Calculated properties

crystal  case  theory  remark  result
gas-phase reaction GeH3(SiMe3) → GeH3 + SiMe3  -  CCSD(T)//PBE0-D3(BJ)  -  bond dissociation enthalpy (BDE) at 298 K 318.0 kJ mol⁻¹
initially bare Si0.5Ge0.5(100), with buckled dimers (p(2×2)), after adsorbing 6.5 HF per nm²  cell area 1.23 nm²  r²SCAN+rVV10  a rebuilt layer, which a real surface needn't reach; one random arrangement of the alloy; this method missed its lab check on level shifts  valence band maximum of the slab's upper half relative to vacuum -5.90 eV; lowest unoccupied state in the upper half of the slab, referenced to the vacuum level -4.30 eV
clean (001) surface of germanium with 2×1 periodicity  reaction Si3H8(g) → SiH(SiH3)2* + H* (dissociative adsorption) at neighbouring atoms of two dimers in one row (bare Ge and bare Ge), surface supercell of 2.56 nm²  r²SCAN+rVV10  -  d(Si–Ge) at the TS (bond formed) 2.79 Å; d(H–Ge) at the TS (bond formed) 1.87 Å; TS bond length of the Si–H bond that is cleaved 1.71 Å; lower bound on the TS imaginary frequency 125 cm-1
In-Ga-Zn oxide (amorphous, 1:1:2 metal atomic ratio)  O atom (bonded to 1 In, 1 Ga and 1 Zn at 1.85 to 2.13 Å), undefected host, quenched structure no. 3  HSE06 on r²SCAN geometries  such values missed their lab check; a learned potential made the glass  ¹⁷O QCC (C_Q) 4.54 MHz